rev-vdW-DF2 gives the transition state of oxygen in-diffusion at the Co–Si-terminated CoSi2(110) surface (the most weakly bound atom of an adsorbed layer of 9.9 O atoms/nm² (8 per cell), with the others left on the surface, between its most stable site on the surface and that up to 2.15 Å deep) (remark: the saddle leads to a state with a displaced host atom) a vibrational frequency of O in the fixed host (lower of two modes across the path) of 350 cm⁻¹ and a vibrational frequency of O in the fixed host (higher of two modes across the path) of 600 cm⁻¹.
rev-vdW-DF2 predicts that interstitial O in the subsurface region of the N-terminated ε-TaN (10-11) surface (1.2 O atoms/nm², most stable site 2.15 to 4.3 Å deep) has a vibrational frequency of O in the fixed host (lowest of three modes) of 633 cm⁻¹, a vibrational frequency of O in the fixed host (middle of three modes) of 672 cm⁻¹ and a vibrational frequency of O in the fixed host (highest of three modes) of 685 cm⁻¹.
rev-vdW-DF2 gives the atomic O adsorbate on the Si-terminated PtSi (011) facet (axes b < a < c, 1.3 O atoms/nm², most stable site) (remark: metastable, as a structure with a displaced host atom lies lower) a vibrational frequency of O in the fixed host (lowest of three modes) of 116 cm⁻¹, a vibrational frequency of O in the fixed host (middle of three modes) of 128 cm⁻¹ and a vibrational frequency of O in the fixed host (highest of three modes) of 871 cm⁻¹.
rev-vdW-DF2 predicts that TiN(100) with O in subsurface interstitial sites (the most weakly bound atom of an adsorbed layer of 5.6 O atoms/nm² (4 per cell), with the others left on the surface, most stable site 2.15 to 4.3 Å deep) (remark: metastable, as a structure with a displaced host atom lies over 1 eV lower) has a vibrational frequency of O in the fixed host (lowest of three modes) of 622 cm⁻¹, a vibrational frequency of O in the fixed host (middle of three modes) of 637 cm⁻¹ and a vibrational frequency of O in the fixed host (highest of three modes) of 683 cm⁻¹.
rev-vdW-DF2 gives interstitial oxygen just below the Al/Co-terminated (110) surface of CoAl (the most weakly bound atom of an adsorbed layer of 4.4 O atoms/nm² (3 per cell), with the others left on the surface, most stable site up to 2.15 Å deep) a vibrational frequency of O in the fixed host (lowest of three modes) of 287 cm⁻¹, a vibrational frequency of O in the fixed host (middle of three modes) of 369 cm⁻¹ and a vibrational frequency of O in the fixed host (highest of three modes) of 553 cm⁻¹.
r²SCAN predicts that one additional O atom incorporated in an amorphous Ru46W28N26 matrix (in one cell, at the most stable site, with nearby atoms W 1.95, W 2.11, W 2.15 Å away) (remark: a most stable site has a host atom moved to another place, and a lower one may have been missed; a learned potential made the glass) has a vibrational frequency of O in the fixed host (lowest of three modes) of 252 cm⁻¹, a vibrational frequency of O in the fixed host (middle of three modes) of 452 cm⁻¹ and a vibrational frequency of O in the fixed host (highest of three modes) of 557 cm⁻¹.